Simulation summary

La(CN2)F (space group Cmcm) was studied in r2SCAN, where its heat of formation equals -1.9 eV per atom. Within r2SCAN+rVV10, Ti5NbC3 (space group C2/m) is found to have a heat of formation of -0.7 eV per atom. InSn2S4 (space group Cmmm) was studied in r2SCAN+rVV10, where its heat of formation equals -0.6 eV per atom. Within r2SCAN, Mg2PtSi2 (space group C2/m) is found to have a heat of formation of -0.5 eV per atom. Within r2SCAN+rVV10, LiSr4CuO4(CO3)2 (space group Amm2) is found to have a heat of formation of -2.3 eV per atom. Within PBEsol, Ti3Sn (space group Cmcm) is found to have a heat of formation of -0.3 eV per atom. CaFe2O4-type MgAl2O4 was studied in r2SCAN, where its heat of formation equals -3.2 eV per atom. Measurements on MgAl2O4 (spinel, Fd-3m) find a formation enthalpy of -549.5 kcal/mol (298.15 K, activity-corrected Al-Mg melt equilibrium). Within r2SCAN, half-Heusler TiNiSn is found to have a heat of formation of -0.6 eV per atom. Sn5S4Cl2 (space group Pma2) was studied in r2SCAN+rVV10, where its heat of formation equals -0.6 eV per atom. ErFeC2 (space group Amm2) was studied in r2SCAN, where its heat of formation equals -0.3 eV per atom. Aurivillius-phase CaBi2Ta2O9 (space group Cmc21) was studied in HSE06, where its heat of formation equals -2.4 eV per atom. Mg2TeS (space group I-42d) was studied in r2SCAN+rVV10, where its heat of formation equals -1.3 eV per atom. Within r2SCAN, Pd5B (space group C2/m) is found to have a heat of formation of -0.2 eV per atom. Within r2SCAN+rVV10, CrGeSe3 (space group R-3) is found to have a heat of formation of -0.6 eV per atom. Pr2Ga (space group Pnma) was studied in r2SCAN+rVV10, where its heat of formation equals -0.5 eV per atom. zincblende BeS (space group F-43m) was studied in r2SCAN+rVV10, where its heat of formation equals -1.2 eV per atom. Experimentally, BeS (F-43m) has a formation enthalpy of -56 kcal/mol (zincblende, 298.15 K, solution calorimetry). Rb3Y(BO3)2 (space group P-3m1) was studied in r2SCAN+rVV10, where its heat of formation equals -2.7 eV per atom. LiFeSiO4 (space group Pna21) was studied in r2SCAN, where its heat of formation equals -2.3 eV per atom. thortveitite-type Er2Si2O7 was studied in HSE06, where its heat of formation equals -3.4 eV per atom. Within r2SCAN, Pb2ZrTiO6 (space group P4mm) is found to have a heat of formation of -2.6 eV per atom. Ca2(O2)Cl2 (space group C2/m) was studied in r2SCAN, where its heat of formation equals -2.4 eV per atom. Within r2SCAN, Rb2BaO2 (space group P21/c) is found to have a heat of formation of -1.7 eV per atom. Within r2SCAN, NdCrB4 (space group Pbam) is found to have a heat of formation of -0.6 eV per atom. Cu3ScO6 (space group Cmmm) was studied in r2SCAN+U, where its heat of formation equals -1.4 eV per atom.